Na3LiNb4O12 (R-3, #148) by PBEsol => bulk modulus B 80 GPa
divanadium pentoxide (P4/nmm, #129) by r2SCAN+U => bulk modulus B 51 GPa [experiment: V2O5 (Pmmn): bulk modulus 50 GPa]
Bi2Ge3Te6 (R-3m, #166) by r2SCAN+rVV10 => bulk modulus B 37 GPa
Mo2GaB2 (Pmmn, #59) by PBEsol => bulk modulus B 257 GPa